DFT results

When the AuGa(1 1 0) surface (Pnma) (9.3 Å thick) is calculated with DFT-PBEsol, the surface energy per unit area is 0.95 J/m^2. When the In$_3$Te$_2$(11$\bar{2}$0) surface (R$\bar{3}$m) (4.3 Å thick) is calculated with vdW-DF3-opt1 (remark: doubtful: it includes the strain energy of another functional's geometry), the surface energy per unit area is 0.40 J/m^2. We ran PET-MAD-S 1.6 (machine-learned potential) on the SrMgPd$_2$(11$\bar{2}$0) surface (R$\bar{3}$m) (6.8 Å thick) and found that its surface energy per unit area is 0.99 J/m^2. We ran r2SCAN+D4 on the LiCaGaN$_2$(0 1 0) surface (P2$_1$/c) (10.3 Å thick) and found that its surface energy per unit area is 1.60 J/m^2. We ran DFT-HSE06 on the (110) surface of FePt4 (I4/m) (4.3 Å film) (remark: doubtful: it includes the strain energy of another functional's geometry) and found that its surface energy per unit area is 2.26 J/m^2. When the HfPt$_3$Pd$_4$(0 1 0) surface (Immm) (9.9 Å thick) is calculated with r2SCAN+SOC (remark: doubtful: it includes the strain energy of another functional's geometry), the surface energy per unit area is 2.04 J/m^2. We ran DFT-PBEsol on the Cs$_2$HgF$_6$(1 1 0) surface (Fm$\bar{3}$m) (6.4 Å thick) and found that its surface energy per unit area is 0.11 J/m^2. We ran DFT-PBEsol on the SnTaO$_3$(1 0 0) surface (C2) (7.7 Å thick) and found that its surface energy per unit area is 0.74 J/m^2. When the BaCu$_2$Sb$_2$(1 0 0) surface (P4/nmm) (6.9 Å thick) is calculated with DFT-HSE06 (remark: doubtful: it includes the strain energy of another functional's geometry), the surface energy per unit area is 0.62 J/m^2. When the (110) surface of Zn2CdS3 (Cmc21) (5.8 Å film) is calculated with SevenNet-0 (machine-learned potential), the surface energy per unit area is 0.40 J/m^2. We ran DFT-r2SCAN on the (001) surface of Zr2Zn3 (Cmcm) (6.3 Å film) and found that its surface energy per unit area is 1.74 J/m^2. We ran DFT (LDA) on the Ti$_3$Cu$_2$Ga(1 0 1) surface (P4/mmm) (10.8 Å thick) (remark: doubtful: it includes the strain energy of another functional's geometry) and found that its surface energy per unit area is 2.30 J/m^2. We ran DFT (LDA) on the MgNi$_4$P$_2$(11$\bar{2}$0) surface (R$\bar{3}$m) (3.8 Å thick) (remark: doubtful: it includes the strain energy of another functional's geometry) and found that its surface energy per unit area is 1.75 J/m^2. When the (010) surface of Cd2HgO3 (Imm2) (21.7 Å film) is calculated with HISS+SOC (remark: doubtful: it includes the strain energy of another functional's geometry), the surface energy per unit area is 0.83 J/m^2. When the La$_2$FeAlO$_6$(1 0 0) surface (I4/m) (10.8 Å thick) is calculated with HISS (remark: not the ground state; doubtful: it includes the strain energy of another functional's geometry), the surface energy per unit area is 1.23 J/m^2. When the SrAgIn(10$\bar{1}$0) surface (P$\bar{6}$2m) (13.5 Å thick) is calculated with vdW-DF-cx (remark: doubtful: it includes the strain energy of another functional's geometry), the surface energy per unit area is 0.95 J/m^2. When the Zr$_4$TiN$_5$(1 1 0) surface (I4/m) (20.1 Å thick) is calculated with DFT (LDA) (remark: doubtful: it includes the strain energy of another functional's geometry), the surface energy per unit area is 2.61 J/m^2. We ran DFT-PBEsol on the (100) surface of YNiSiN (P4/nmm) (9.0 Å film) and found that its surface energy per unit area is 1.88 J/m^2. We ran WC on the SrIn$_2$P$_2$(11$\bar{2}$0) surface (R$\bar{3}$m) (8.2 Å thick) (remark: doubtful: it includes the strain energy of another functional's geometry) and found that its surface energy per unit area is 0.80 J/m^2. When the RhSb(0 0 1) surface (Pnma) (15.8 Å thick) is calculated with DFT-PBEsol, the surface energy per unit area is 1.16 J/m^2. We ran DFT-r2SCAN on the (100) surface of ZrNiCuSi2 (I-4m2) (3.7 Å film) and found that its surface energy per unit area is 2.13 J/m^2. We ran SCAN+rVV10 on the Hf$_3$Si(1 0 0) surface (I4/mmm) (4.1 Å thick) (remark: doubtful: it includes the strain energy of another functional's geometry) and found that its surface energy per unit area is 1.87 J/m^2. We ran HSE12s on the (010) surface of MgPd3P (P21/m) (5.9 Å film) (remark: doubtful: it includes the strain energy of another functional's geometry) and found that its surface energy per unit area is 1.01 J/m^2. We ran DFT-HSE06 on the (100) surface of Ti2TaW2Mo4 (C2/m) (6.4 Å film) (remark: doubtful: it includes the strain energy of another functional's geometry) and found that its surface energy per unit area is 3.30 J/m^2. We ran DFT-r2SCAN on the CaMgGa$_2$Al(1 0 0) surface (I$\bar{4}$m2) (8.5 Å thick) and found that its surface energy per unit area is 1.02 J/m^2. We ran PET-OMat-S (machine-learned potential) on the TaNbInC(11$\bar{2}$0) surface (P$\bar{6}$m2) (4.7 Å thick) and found that its surface energy per unit area is 2.16 J/m^2. We ran r2SCAN+SOC on the Pt$_2$Cu(1 0 0) surface (Cmcm) (7.5 Å thick) (remark: doubtful: it includes the strain energy of another functional's geometry) and found that its surface energy per unit area is 1.98 J/m^2. When the Nb$_4$InTe$_4$Se$_4$(0 0 1) surface (F$\bar{4}$3m) (11.0 Å thick) is calculated with PET-MAD-S 1.6 (machine-learned potential), the surface energy per unit area is 0.18 J/m^2. When the CoPdNi$_2$(1 1 0) surface (P4/mmm) (7.3 Å thick) is calculated with PET-OMat-S (machine-learned potential), the surface energy per unit area is 2.01 J/m^2. When the Pt$_8$Ge(1 0 0) surface (I4/mmm) (16.5 Å thick) is calculated with DFT-r2SCAN, the surface energy per unit area is 1.56 J/m^2. When the Ca$_3$Ir$_2$Zn$_3$(0 0 1) surface (Cmcm) (22.2 Å thick) is calculated with HISS (remark: doubtful: it includes the strain energy of another functional's geometry), the surface energy per unit area is 0.84 J/m^2. We ran DFT-PBEsol on the fluorite neptunium(IV) oxide(3 1 1) surface (8.0 Å thick) and found that its surface energy per unit area is 1.79 J/m^2.